[DFT (PBEsol)] TiNbAl2 (I-4m2), Ga substituting for Al (site 1 of 2), 1 in 18: substitutional energy = -0.14 eV
[DFT-LDA] orthorhombic Ir1 Rh1 (Pmmn, orthorhombic), (100)-oriented surface, slab thickness = 12.1 Å (remark: doubtful): electronic DOS in a window of about ±0.2 eV centered on the Fermi energy = 1.306 states/eV per atom
[DFT (PBEsol)] tetragonal Ag4 Cu1 In1 (P4/mmm, tetragonal), (110)-oriented surface, slab thickness = 4.2 Å: WF = 4.48 eV
[HSE06 hybrid DFT] orthorhombic Mo4 Nb1 W1 (Cmm2, orthorhombic), (010)-oriented surface, slab thickness = 11.2 Å: electronic DOS in a window of about ±0.2 eV centered on the Fermi energy = 0.532 states/eV per atom